[PBEsol] ScGa3O6 (Cm): mean Sc-site bond distance (CN = 6) = 2.115 Å
[PBEsol] monoclinic Cu2InO4Sc (P2/m): mean Sc-site bond distance (CN = 6) = 2.125 Å
[PBE] monoclinic AlCu3O6Sc2 (C2/m): mean Sc-site bond distance (CN = 6) = 2.131 Å